Computed values

When the (11-20) facet of Hf2PbC in P63/mmc (slab thickness = 8.3 Å) is calculated with PBEsol, the surface energy is 2.09 J/m².

When the (001) facet of PbPo in Fm-3m (slab thickness = 9.9 Å) is calculated with LAK (remark: doubtful: it includes the strain energy of another functional's geometry), the surface energy is 0.20 J/m².

We ran r²SCAN on TiB2 in P-3m1 and found that its a-axis lattice constant is 3.025 Å and its c-axis lattice parameter is 3.222 Å.

When Li2UBr6 in P-31c is calculated with HLE17 (remark: not the ground state), the total magnetic moment per atom is 0.22 μB/atom.

We ran PBEsol on a Vac_Pd (q = 0) center in NbPdCu4 in F-43m (24-atom simulation cell, with respect to the elemental phases) and found that its formation energy E_f is 3.27 eV.

When an Al_Ti center in TiSnS4 in P-3m1 (x_Al = 25%) is calculated with HSE06+D3(BJ) (remark: doubtful: the cell isn't fully relaxed), the calculated energy separation between the highest filled and lowest empty states is 0.000 eV.

We ran LDA on the (100) surface of MgLaPdSi2 in I-4m2 (8.3 Å film) and found that its N(E) within ~0.2 eV of E_F is 0.581 states/eV per atom.

We ran PBEsol on a neutral Ti vacancy (site 3 of 3) in H2Ti6O13 in C2/m (42-atom cell) (remark: doubtful: two programs disagree under PBEsol) and found that its calculated largest spacing between adjacent energy levels near the Fermi level is 1.881 eV and its calculated energy separation between the highest filled and lowest empty states is 0.194 eV.

We ran r²SCAN on the (100) facet of Ba3IrO7 in P4/mbm (slab thickness = 3.9 Å) and found that its surface energy is 0.57 J/m².

When HfVO4 in P2/c is calculated with HSE06, the formation energy is -3.10 eV per atom.

We ran r²SCAN on Sc4RuAg in P4/mmm and found that its N(E) within ~0.4 eV of E_F is 1.091 states/eV per atom.

We ran LDA on the (11-20) surface of CsHSe in R3m (14.0 Å film) and found that its electron affinity χ is 1.69 eV.

When the (010) facet of MgCdO2 in Pmmn (slab thickness = 4.5 Å) is calculated with HSEsol, the calculated E_g (direct) is 2.909 eV.

We ran r²SCAN+D3(BJ) on the (11-20) facet of Hf3O in P6322 (slab thickness = 11.0 Å) (remark: doubtful: it includes the strain energy of another functional's geometry) and found that its surface energy is 2.89 J/m².

When Sc4Rh5In in P4/mmm is calculated with HSE06, the calculated band gap is 0.00 eV.

We ran HSE06 on a neutral Sc vacancy (next to 1 Al, 7 Mg and 6 Sc) in Mg5Sc6Al in Cmmm (36-atom cell) and found that its N(E) within ~0.4 eV of E_F is 0.727 states/eV per atom.